DFT results

## tetragonal CFTSe (space group #121)
DFT-r2SCAN results
remark: not the ground state
N(E) within ~0.2 eV of E_F: 0.138 states/eV per atom
spin polarisation near the Fermi level: -0.04 %
maximum spin magnetic moment on a single atom: 3.184 Bohr magnetons

## NiIn2 (space group I4/mcm)
DFT-r2SCAN results
remark: doubtful
N(E) within ~0.2 eV of E_F: 0.437 states/eV per atom

## orthorhombic barium hafnium titanium selenide Ba2HfTiSe6 (space group #25)
DFT (LDA) results
remark: doubtful
N(E) within ~0.2 eV of E_F: 0.124 states/eV per atom

## TaMoS3Se (space group P3m1), +3% biaxial strain in the (0001) plane
PBE+D3(BJ) results
N(E) within ~0.2 eV of E_F: 0.431 states/eV per atom
total energy per atom referenced to zero strain: 24.50 meV atom⁻¹
average in-plane normal stress (+ tensile, − compressive): 6.887 GPa

## CaCu5-type SrCu5, (0001)-plane biaxial strain: +1.5%
DFT-r2SCAN results
N(E) within ~0.2 eV of E_F: 0.432 states/eV per atom
total energy per atom referenced to zero strain: 2.974 meV atom⁻¹
average in-plane normal stress (+ tensile, − compressive): 1.986 GPa

## orthorhombic titanium niobium silicide TiNbSi2 (space group #47), uniaxial strain ε = +3% along [010]
DFT-PBE results
N(E) within ~0.2 eV of E_F: 0.602 states/eV per atom
average v_F: 4.455 10⁵ m/s
total energy per atom referenced to zero strain: 5.893 meV atom⁻¹
uniaxial stress σ (positive in tension): 3.783 GPa

## rhombohedral zinc hafnium hydride ZnHfH6 (space group #166), under 20 GPa pressure
r²SCAN+rVV10 results
N(E) within ~0.2 eV of E_F: 0.033 states/eV per atom

## Cu2Te (space group F-43m)
DFT-r2SCAN results
N(E) within ~0.2 eV of E_F: 0.181 states/eV per atom
average v_F: 4.293 10⁵ m/s

## B2 TiCo
DFT (LDA) results
remark: doubtful
N(E) within ~0.2 eV of E_F: 1.303 states/eV per atom
average v_F: 3.378 10⁵ m/s

## cubic Mg-Cd compound Mg2Cd (space group #225), constrained to the Mg2Sn lattice
DFT-PBE results
N(E) within ~0.2 eV of E_F: 0.507 states/eV per atom
average v_F: 9.245 10⁵ m/s

## orthorhombic nickel cadmium germanide NiCdGe8 (space group #21)
DFT (LDA) results
N(E) within ~0.2 eV of E_F: 0.394 states/eV per atom

## Co2OS (space group P-6m2), at 10 GPa
DFT-r2SCAN results
N(E) within ~0.2 eV of E_F: 0.454 states/eV per atom
average v_F: 2.279 10⁵ m/s

## trigonal molybdenum tantalum tin selenide MoTaSnSe6 (space group #156), under 4 GPa pressure
DFT (LDA) results
N(E) within ~0.2 eV of E_F: 0.355 states/eV per atom

## SnSTe, sheet
DFT (LDA) results
N(E) within ~0.2 eV of E_F: 0.402 states/eV per atom

## orthorhombic TeMoSe6 (space group #25)
DFT-r2SCAN results
N(E) within ~0.2 eV of E_F: 0.598 states/eV per atom

## hexagonal WSbF (space group #187), under 1 GPa pressure
LDA (VWN) results
N(E) within ~0.2 eV of E_F: 1.071 states/eV per atom